Within r2SCAN meta-GGA, Na2WO4 (sodium tungstate) in Fd-3m is found to have a theoretical density of 5.20 g/cm3, a ΔE vs. competing phases of -78 meV/atom and a cohesive energy of 5.41 eV/atom.
a (10-10)-oriented CaCoOS surface in P63mc was studied in r²SCAN+rVV10, where its valence band maximum below the vacuum level equals 4.79 eV.
Within DD-RSH-CAM with spin-orbit coupling, Ag2Zn3F8 in C2/m is found to have a calculated difference between the lowest direct and fundamental band gaps (E_dir − Eg) in DD-RSH-CAM of 0.00 eV.
Within r2SCAN meta-GGA, the N_i defect in Ce3Zn4Si4 in Immm is found to have a single-atom nitrogen binding energy in the host of 1.11 eV, an effective volume of one added nitrogen atom of 5.6 Å^3 and a change in total cell magnetisation on addition of one nitrogen atom of -0.24 Bohr magnetons.
Within r2SCAN meta-GGA, Mg2GaSbN4 in Pmn21 is found to have a G of 75 GPa and a Young's modulus E of 191 GPa.
Within r2SCAN meta-GGA, Be2Si2AsP3 in C2 is found to have an Eb (hydrogenic donor) of 53.9 meV, an effective donor Bohr radius aD of 13.2 Å and an effective static dielectric constant seen by a point charge of 10.1.
Within r2SCAN meta-GGA, Li3Ag2 in P4/mmm is found to have a compression modulus of 29 GPa.
Within r²SCAN+rVV10, K2Ag2ZrSe4 in C222 is found to have a ΔHf of -1.09 eV/atom.
Ba2IrO5 in Pnma was studied in HSE06 hybrid DFT, where its calculated Eg (direct) equals 2.08 eV.
a (110)-oriented sigma-phase Nb2Al surface was studied in RPBE, where its H adsorption energy (RPBE) equals -0.94 eV, its OH adsorption energy (RPBE) equals -1.787 eV and its RPBE ΔΔE_ads (H − OH) equals 0.85 eV.
a (103)-oriented BaMg5Cu2 surface in Immm was studied in r2SCAN meta-GGA (remark: on (103), next to Ba, Cu and Mg), where its r2SCAN dissociative adsorption energy of H2 (adjacent fragments) equals -0.72 eV.
Within the study of adsorption in HSE06+D4 (starting from r²SCAN's structures), a (001)-oriented Ag2MgSiS4 surface in I-42m is found to have a HSE06+D4 adsorption energy of hydrogen of 1.63 eV.
Within the study of a defect (r²SCAN, against HSE06's band edges), the Cl_i defect in BaBi2O6 in P-31m is found to have an E_form (mid-gap Fermi level, growth conditions favoring the defect) of 1.20 eV and an interstitial formation energy at mid-gap (elemental reference) of -0.16 eV.
a (11-21)-oriented AlB2-type lutetium diboride surface was studied in r2SCAN meta-GGA, where its work function φ equals 3.07 eV.
Within r2SCAN meta-GGA, Dy3Hg5Tl in P63/mcm (remark: 4f moments left out) is found to have a total magnetic moment per atom of 0.00 μ_B/atom.
The neutral Va_Ag defect in CaAg2S2 in P-3m1 (Ag-rich growth conditions) was studied in r2SCAN meta-GGA, where its formation energy E_f equals 0.65 eV.